Calculated properties

- ordered Hf3.5Zr0.5C2SO [Pm, no. 6]: DFT-r2SCAN density of states within about 0.4 eV of the Fermi energy 0.246 states/eV per atom, mixing energy relative to Zr4C2SO and Hf4C2SO in the R-3m structure -3.309 meV atom⁻¹
- Sc3Pd2PtSn3 [P-6, no. 174]: DFT-PBEsol density of states within about 0.4 eV of the Fermi energy 0.401 states/eV per atom
- Y3GaN [Pm-3m, no. 221], neutral vacant Y site (VY), 40-atom cell: rMGGAC density of states within about 0.4 eV of the Fermi energy 0.346 states/eV per atom
- ordered Sr0.375Ca0.625 [Cmmm, no. 65]: DFT-r2SCAN density of states within about 0.4 eV of the Fermi energy 1.125 states/eV per atom
- AuAgSn4 [C2/m, no. 12]: MS-PBEl density of states within about 0.4 eV of the Fermi energy 0.423 states/eV per atom
- Y6P3TeSe2 [P-1], As substituting for P (site 2 of 2), 1 in 9: DFT-PBEsol density of states within about 0.4 eV of the Fermi energy 0.319 states/eV per atom
- La2Rh3Ni [R-3m, no. 166], Au atom occupying a Rh lattice site (AuRh), 1 in 12: DFT-PBEsol density of states within about 0.4 eV of the Fermi energy 0.645 states/eV per atom
- MgAgF4 [P2_1/c, no. 14]: DFT-PBEsol density of states within about 0.4 eV of the Fermi energy 0.411 states/eV per atom